First-principles data

Calculations on a freestanding (011)-oriented ZrO$_2$ thin film 8 cation layers thick, cut from the ferroelectric orthorhombic Pca2_1 phase (polarized along c, with F⁻ and H⁺ adsorbed on the positive and negative surfaces respectively, each at a coverage of 1 per 38 Å²) with r2SCAN+rVV10 (remark: not checked against measurements) yield a σ$_{surf}$ along the 5.27 Å cell vector (tension-positive convention) of -0.14 N/m, a surface stress ⊥ 5.27 Å cell edge (+ tensile, − compressive) of 3.70 N/m and a shear surface stress along the 5.27 Å cell edge (absolute value) of 0.08 N/m.
Calculations on a substrate-free Hf$_{0.5}$Zr$_{0.5}$O$_2$ film 4 cation layers thick, cut parallel to the (110) plane of the monoclinic P21/c crystal (Hf/Zr/Hf/Zr plane sequence, bare faces) with r2SCAN+rVV10 (remark: not checked against measurements) yield a σ$_{surf}$ along the 5.27 Å cell vector (tension-positive convention) of -2.42 N/m, a surface stress ⊥ 5.27 Å cell edge (+ tensile, − compressive) of 2.24 N/m and a shear surface stress along the 5.27 Å cell edge (absolute value) of 0.15 N/m.